Simulation summary

Crystal  Case  Theory  Remark  Result
Al(CH3)3 adsorbed on Al-terminated γ-TiAl(110) precovered with 17.5 F per nm²  surface cell area 1.37 nm²  rev-vdW-DF2  this method missed its lab check on clean surfaces; the surface itself rearranges; an adsorbed state may be short-lived; the layer has a lower arrangement that the search missed; the search may have missed a lower arrangement of the layer; may include a further rebuilding of the surface  adsorption energy E_ads (negative = bound) -0.79 eV
Ta(NtBu)(NEt2)3 adsorbed on bare GaAs(110)  undissociated, 0.55 molecules/nm²  rev-vdW-DF2//r2SCAN+rVV10  the same calculation in r2SCAN+rVV10 missed its lab check  adsorption energy (negative if bound) -1.06 eV
CH3 adsorbed on the Si-terminated (111) face of CoSi2 after preadsorption of 6.3 CH2CHCH2 species per nm²  surface cell area 1.12 nm²  optB88-vdW//rev-vdW-DF2  the same calculation in rev-vdW-DF2 missed its lab check on clean surfaces; the surface itself rearranges; the search may have missed a lower arrangement of the layer  adsorption energy E_ads (negative = bound) -2.05 eV; change in adsorption energy relative to the clean surface (positive = weaker binding) 0.27 eV
CO adsorbed on fluorinated bixbyite Y2O3(111), with 9.3 F per nm²  coverage 0.52 per nm², intact  r2SCAN+rVV10  not checked against measurements; one of several forms of this termination  adsorption energy (negative if bound) -0.39 eV
CH3-precovered Mo(110) (7.1 CH3 per nm²) with adsorbed MoOCl3  surface cell area 1.12 nm²  rev-vdW-DF2  this method missed its lab check on clean surfaces; the layer rearranges into a higher form than its reference, and a lower one may exist  adsorption energy E_ads (negative = bound) -2.74 eV
Al(C2H5)3 adsorbed on Al-terminated RuAl(100) precovered with 5.6 Cl per nm²  1.07 nm² cell  r2SCAN+rVV10//rev-vdW-DF2  the same calculation in rev-vdW-DF2 missed its lab check on clean surfaces; the search may have missed a lower arrangement of the layer  adsorption energy E_ads (negative = bound) -1.97 eV
adsorbed CH3CHNH on Pt(111)  -  r2SCAN+rVV10//rev-vdW-DF2  the same calculation in rev-vdW-DF2 missed its lab check  adsorption energy E_ads (negative = bound) -1.85 eV; formation energy taking CH4(g), NH3(g) and H2(g) as reference states 1.21 eV
atomic N adsorbed on bare tetragonal SrTiO3(001), TiO2-ended  coverage 0.83 per nm²  HSE06-D3//r2SCAN+rVV10  not checked against measurements; the real surface's reconstruction is left out; a bond of the surface opens  adsorption energy (negative if bound) -2.57 eV; adsorption energy relative to ½ N2 2.34 eV
H2 at the H-terminated 4H-SiC(0001) surface, one H atom per topmost Si  undissociated, 1.02 molecules/nm²  HSE06-D3//r2SCAN+rVV10  not checked against measurements  adsorption energy (negative if bound) -0.05 eV
MeOH adsorbed on TiN(111), with a full layer of F in the places of the next N  undissociated, 1.08 molecules/nm²  r2SCAN+rVV10  not checked against measurements; an idealized termination  adsorption energy (negative if bound) -0.24 eV
SiH3CH3 on Co/Si-terminated CoSi(100) in the presence of preadsorbed silicon (13.7 × 10¹⁴ atoms/cm²)  surface cell area 1.17 nm²  r2SCAN+rVV10//rev-vdW-DF2  the same calculation in rev-vdW-DF2 missed its lab check on clean surfaces; the slab's lower magnetic state isn't used  adsorption energy E_ads (negative = bound) -0.33 eV
Ru(cod)(CO)3 adsorbed on Ru(0001) precovered with 7.5 NH per nm²  1.59 nm² cell, cod: 1,5-cyclooctadiene  optB88-vdW//rev-vdW-DF2  the same calculation in rev-vdW-DF2 missed its lab check on clean surfaces; it may split as it lands; the layer has a lower arrangement that the search missed  adsorption energy E_ads (negative = bound) -2.95 eV